Formula, Space group, Case, experiment, Theory, Remark, Surface energy per unit area [J/m2]
RuPt2 (001) surface, No. 139, 11.7 Å slab, -, GGA-PBEsol, -, 2.0
Hf4FeSi (101) surface, No. 124, 8.2 Å slab, -, PET-OMat-S (machine-learned potential), -, 1.8
MgFe2 (10-10) surface, No. 194, 12.4 Å slab, -, r²SCAN, -, 1.4
ThNiPb (110) surface, No. 216, 13.9 Å slab, -, r²SCAN, -, 1.4
LiVSe2, R3m, "(11-20) surface, 13.4 Å film", -, GGA-PBEsol, -, 1.0
A15 Fe, Pm-3n, "(001) surface, 5.0 Å film", "Fe (bcc, Im-3m): mean surface energy 2.1 J/m²", GGA-PBEsol, -, 2.8
tristrontium aluminate (Sr3Al2O6), No. 139, "(101) slab, 11.0 Å slab", -, HSE, -, 0.9
ZrSi2, Cmcm, "(100) surface, 3.7 Å film", -, PET-OMAD-S (machine-learned potential), -, 2.0
WCo (10-10) surface, No. 166, 6.2 Å slab, -, HSE, doubtful: it includes the strain energy of another functional's geometry, 3.0
dithallium tritelluride (Tl2Te3), No. 15, "(010) slab, 9.7 Å slab", -, r²SCAN, -, 0.2
AuSnAs (100) surface, No. 5, 16.7 Å slab, -, GGA-PBEsol, -, 0.4
MoPt5Cu4, P4/mmm, "(110) surface, 7.8 Å film", -, r²SCAN, -, 2.1
Ti2RuNi2Al5 (110) surface, No. 123, 4.1 Å slab, -, r²SCAN, -, 1.9
Ru2CoNi3 (11-20) surface, No. 156, 5.2 Å slab, -, GGA-PBEsol, -, 2.9
Pd4CuSn (010) surface, No. 12, 8.6 Å slab, -, HSE, doubtful: it includes the strain energy of another functional's geometry, 1.3
HfZrSbAs, P-3m1, "(11-20) surface, 5.8 Å film", -, GGA-PBEsol, -, 1.6
CaLaAgTe3, P21/m, "(110) surface, 7.7 Å film", -, HSE12s, doubtful: it includes the strain energy of another functional's geometry, 0.5
AgCuIn2Te4 (100) surface, No. 121, 12.6 Å slab, -, GGA-PBEsol, -, 0.7
HfTe4 (110) surface, No. 124, 13.8 Å slab, -, GGA-PBEsol, -, 0.2
Ni4Cu, I4/m, "(110) surface, 3.9 Å film", -, HSE, doubtful: it includes the strain energy of another functional's geometry, 1.7
Co2Pt2Cu (110) surface, No. 44, 6.4 Å slab, -, HISS, doubtful: it includes the strain energy of another functional's geometry, 1.4
Ca6NiSb2, P-62m, "(10-10) surface, 21.4 Å film", -, GGA-PBEsol, -, 0.6
MoSi2-type Ti2Pd, I4/mmm, "(101) surface, 14.7 Å film", -, AM05, doubtful: it includes the strain energy of another functional's geometry, 2.4
GdScO3, P21/m, "(001) surface, 12.0 Å film", -, r²SCAN, -, 0.9
VTe4 (100) surface, No. 124, 6.4 Å slab, -, r²SCAN, doubtful: it includes the strain energy of another functional's geometry, 0.1
Sc2O (11-20) surface, No. 164, 8.0 Å slab, -, LDA, doubtful: it includes the strain energy of another functional's geometry, 1.6
NdFe2Si2 (101) surface, No. 139, 7.3 Å slab, -, GGA-PBEsol, -, 2.3
Mg5Rh4Ga2 (001) surface, No. 2, 22.4 Å slab, -, GGA-PBEsol, -, 1.7
Y3PtAl3Si2 (10-10) surface, No. 189, 11.8 Å slab, -, HSE, doubtful: it includes the strain energy of another functional's geometry, 1.2
MgZnIn (11-20) surface, No. 187, 13.9 Å slab, -, PET-OMat-S (machine-learned potential), -, 0.5
Sc2NiIn, P4/mmm, "(110) surface, 4.5 Å film", -, HSE, doubtful: it includes the strain energy of another functional's geometry, 1.1
Co2NiAl4, R3m, "(11-20) surface, 5.4 Å film", -, SevenNet-l3i5 (machine-learned potential), -, 1.8